Computed values

bare TiN(100), etch step *Ti + *NH2 + HBr(g) → *Ti-Br + NH3(g) (HBr turning NH2 into NH3; once the site has reacted with 2 HBr), 1.16 nm² cell by r2SCAN+rVV10 (remark: not checked against measurements; other bonds change too) → ΔE_rxn (separated reactants → separated products, most favourable site found) -1.39 eV
CH3CH2C(ads) → CH3CHC(ads) + H(ads) on Al-terminated D023-ZrAl3(110) by r2SCAN+rVV10//rev-vdW-DF2 (remark: not checked against measurements) → reaction energy for separately adsorbed reactants and products 0.15 eV
Si(001)-2×1 topped by a layer of Ge and otherwise clean, reaction C3H7* → H* + C3H6(g) (β-hydride elimination; the group's β H atom goes to a surface Ge atom that is two bonds from its site) at the two atoms of one dimer (Ge-C3H7 and Ge-H), 2.36 nm² cell by r2SCAN+rVV10 (remark: not checked against measurements; a state with two lone dangling bonds may have a lower, spin-polarized form) → ΔE_rxn (to separated products) 1.87 eV, energy of reaction to the adsorbed products, without desorption 1.06 eV, desorption energy of the gas-phase product 0.81 eV
the reaction AlF2I* → AlFI* + F* on Al-terminated NiAl(100) by optB88-vdW//rev-vdW-DF2 (remark: this method puts whole depositions too far uphill) → reaction energy for separately adsorbed reactants and products 0.16 eV
dissociation of adsorbed HCOOH into adsorbed COOH and H on CO-precovered Ru(0001) (5.9 CO per nm²), 1.02 nm² cell by r2SCAN+rVV10//rev-vdW-DF2 (remark: not checked against measurements) → reaction energy for separately adsorbed reactants and products -0.67 eV
the reaction SiH3N(C(CH3)(NCH3))(CH3)* → Me-amd* + SiH3* on Ni/Si-terminated NiSi(010) (axes b < a < c), Me-amd: N,N'-dimethylacetamidinate by r2SCAN+rVV10//rev-vdW-DF2 (remark: not checked against measurements; a pose with a barely broken bond is lower) → reaction energy for separately adsorbed reactants and products -0.96 eV
the reaction CO* → C* + O* on Si/Ti-terminated C54-TiSi2(131) (axes a < b < c) by RPBE//rev-vdW-DF2 (remark: not checked against measurements; the surface itself rearranges) → reaction energy for separately adsorbed reactants and products -0.83 eV
SiHCl3* → SiHCl2* + Cl* on I-precovered, Si-terminated tetragonal MoSi2(112) (5.6 I/nm²), 1.24 nm² cell by RPBE//rev-vdW-DF2 (remark: not checked against measurements; the surface itself rearranges; the layer rearranges into a higher form than its reference, and a lower one may exist; the search may have missed a lower arrangement of the layer) → reaction energy for separately adsorbed reactants and products 2.06 eV
Ga2O3 in non-crystalline form, reaction Ga-O + HF → Ga-F + H-O of one molecule with one Ga-O bond, at one 1.79 Å bond picked for a low transition state, with the attacked Ga bonded to 4 O, and the leaving O to 2 Ga at an angle of 103° to the bond by r2SCAN on r2SCAN+rVV10 geometries (remark: the same calculation in r2SCAN+rVV10 missed its lab check on reaction energies; a learned potential made the glass; other bonds change too; the search is unsure in glasses with a metal; the molecule falls apart with next to no barrier; the attacked bond doesn't fully break) → reaction energy relative to the gas-phase molecule and the pristine glass (negative = exothermic) -1.36 eV
the reaction CH2CNCH* → CH2CN* + CH* on Co/Si-terminated CoSi2(110) by rev-vdW-DF2 (remark: not checked against measurements) → reaction energy for separately adsorbed reactants and products -0.04 eV
Zr2Al2O7 in non-crystalline form, reaction Al-O + H2 → Al-H + H-O of one molecule with one Al-O bond, at one 2.08 Å bond picked as typical, with the attacked Al bonded to 5 O, and the leaving O to 2 Al and 2 Zr at angles of 91°, 94° and 109° to the bond by r2SCAN+rVV10 (remark: this method missed its lab check on reaction energies; a learned potential made the glass; other bonds change too; the search is unsure in glasses with a metal) → reaction energy relative to the gas-phase molecule and the pristine glass (negative = exothermic) 1.27 eV
the reaction NH3* → NH2* + H* on Rh(111) precovered with 1.9 (EtCp) per nm², 1.57 nm² cell by RPBE//rev-vdW-DF2 (remark: not checked against measurements) → reaction energy for separately adsorbed reactants and products 0.10 eV
otherwise clean InP(110) surface, reaction CH3* + H* → CH4(g) (recombinative desorption) at two bonded surface atoms (In-CH3 and P-H), 1.47 nm² cell by HSE06-D3(BJ)//r2SCAN+rVV10 (remark: not checked against measurements) → energy of reaction to the separated products -0.02 eV, pre-desorption reaction energy (to adsorbed products) -0.27 eV, desorption energy of the gaseous product 0.25 eV
reaction Hf(N(CH3)2)3(NH3)(Cp)* → Hf(N(CH3)2)2(NH3)(Cp)* + N(CH3)2* on Hf/N-terminated HfN(100) by rev-vdW-DF2 (remark: this method puts whole depositions too far uphill) → reaction energy for separately adsorbed reactants and products -0.61 eV
the reaction HI* + O* → OH* + I* on Si-terminated HfSi(210) (axes b < c < a) by rev-vdW-DF2 (remark: not checked against measurements) → reaction energy for separately adsorbed reactants and products -0.57 eV
CH3CH* → CH2CH* + H* on η2-CuAl(001) (Al/Cu-terminated, axis convention b < c < a) by rev-vdW-DF2 (remark: not checked against measurements) → reaction energy for separately adsorbed reactants and products 0.43 eV
bond scission of adsorbed CH3C(CH)(O)O that gives CH3C(C)(O)O* and H* on iridium (100) by rev-vdW-DF2 (remark: not checked against measurements) → reaction energy for separately adsorbed reactants and products 0.09 eV
amorphous SiO2 with 4.1 OH per nm², reaction O-H* + O-In(OH)2* → (O)2In(OH)* + H2O (condensation; following O-H* + InMe3 → O-InMe2* + CH4 and then O-InMe2* + H2O → O-InMe(OH)* + CH4 and then O-InMe(OH)* + H2O → O-In(OH)2* + CH4; the grafted In is bonded to one O and one OH of the surface), 1.45 nm² cell by HSE06-D3(BJ)//r2SCAN+rVV10 (remark: not checked against measurements; one patch of a glass that a learned potential made) → ΔE_rxn (to separated products) 0.98 eV, ΔE_rxn to the separated products at the best site found 0.89 eV, energy of reaction to the adsorbed products, without desorption 0.07 eV, desorption energy of the gas-phase product 0.91 eV
reaction RuCl4* + AlCl2* → AlCl3* + RuCl3* on the Al/Ru-terminated RuAl(110) surface by optB88-vdW//rev-vdW-DF2 (remark: this method puts whole depositions too far uphill) → reaction energy for separately adsorbed reactants and products 0.31 eV
dissociation of adsorbed SiBrN(CH3)2 into adsorbed N(CH3)2 and SiBr on the Si-terminated Mo5Si3(110) surface by rev-vdW-DF2 (remark: not checked against measurements) → reaction energy for separately adsorbed reactants and products -0.36 eV
dissociation of adsorbed CH3CH2OH into adsorbed CH2CH2OH and H on CH2CHCH2-precovered Mo(110) (2.7 CH2CHCH2 per nm²), 1.12 nm² cell by RPBE//rev-vdW-DF2 (remark: not checked against measurements) → reaction energy for separately adsorbed reactants and products 0.07 eV
(0001) surface of α-Al2O3, hydroxylated with 15.3 bridging OH per nm², reaction O-H* + O-W(NtBu)2(NMe2)* → (O)2W(NtBu)2* + HNMe2 (later ligand exchange; following O-H* + W(NtBu)2(NMe2)2 → O-W(NtBu)2(NMe2)* + HNMe2; the grafted W is bonded to one O and two OH of the surface), 1.37 nm² cell by rev-vdW-DF2//r2SCAN+rVV10 (remark: not checked against measurements; other bonds change too) → ΔE_rxn (to separated products) 1.56 eV, desorption energy of the gas-phase product 1.65 eV
bimolecular surface reaction of WCl6 and BH2 adsorbates to WCl5 and BH2Cl adsorbates on the (110) face of tungsten by optB88-vdW//rev-vdW-DF2 (remark: this method puts whole depositions too far uphill) → reaction energy for separately adsorbed reactants and products -2.95 eV
the reaction CHCHCH* → C2H2* + CH* on Al-terminated Ni2Al3(10-11) by RPBE//rev-vdW-DF2 (remark: not checked against measurements) → reaction energy for separately adsorbed reactants and products -0.59 eV